Calculated properties

According to the Bethe-Salpeter equation (on r2SCAN's bands), KSr2I4Br in I4/mcm (gap: HSE06) has a binding energy of the lowest singlet exciton by the Bethe-Salpeter equation of 0.644 eV, a height of the first bright exciton above the lowest singlet of 0.000 meV, a total oscillator strength of the first bright exciton of 0.36 per nm³, a best-polarised oscillator strength of the first bright exciton of 0.5 per nm³ and a height of the lowest singlet exciton above the lowest triplet of 97.1 meV.